r2SCAN predicts that Ba$_6$Fe$_{25}$S$_{27}$ (space group P$\bar{4}$m2, no. 115) has a N$_v$ at 300 K of 6.8e+20 per cm³, a ΔE to next VB (same spin) of 0.00 eV and a magnitude of the VBM offset between spin channels of 0.02 eV.
r2SCAN predicts that K$_2$EuIO$_6$ (space group Fm$\bar{3}$m, no. 225) has a N$_v$ at 300 K of 2e+20 per cm³, a ΔE to next VB (same spin) of 0.00 eV and a magnitude of the VBM offset between spin channels of 0.13 eV.
r2SCAN+U predicts that Y$_2$CoCrO$_6$ (space group P2$_1$/c, no. 14) has a N$_v$ at 300 K of 2.6e+20 per cm³, a ΔE to next VB (same spin) of 0.00 eV and a magnitude of the VBM offset between spin channels of 0.80 eV.
r2SCAN+rVV10 predicts that UPt₃Cs₂S₆ (space group Fmmm) has a N$_v$ at 300 K of 1.1e+20 per cm³, a ΔE to next VB (same spin) of 0.05 eV and a magnitude of the VBM offset between spin channels of 0.70 eV.